Simulation summary

| Formula | Symmetry | System | Functional | Static frequency of the softest supercell mode at 100 K from SCPH with an r2SCAN-corrected MLIP [1/cm] | Static frequency of the softest cell-doubling mode at 100 K (SCPH, r2SCAN-corrected potential) [1/cm] | Static frequency of the lowest Γ-point optical phonon at 100 K from SCPH with an r2SCAN-corrected potential [1/cm] | SCPH anharmonicity parameter σ at T = 100 K with an interatomic potential corrected to the r2SCAN level | Mean atomic volume at 100 K by SCPH with an r²SCAN-corrected machine-learned force field [Å3/atom] | Vibrational free energy at 100 K from SCPH with an r2SCAN-corrected potential [meV/atom] |
|---|---|---|---|---|---|---|---|---|---|
| KCd2 | Imma | temperature: 100 | self-consistent phonons (a learned potential corrected by r²SCAN, on DFT's structure as the potential relaxed it when warm) | 23 | 25 | 47 | 0.23 | 31.54 | 2.5 |
| orthorhombic Cd2Rb | Imma, orthorhombic | temperature: 100 | self-consistent phonons (a learned potential corrected by r²SCAN, on DFT's structure as the potential relaxed it when warm) | 22 | 23 | 37 | 0.24 | 34.20 | -2.8 |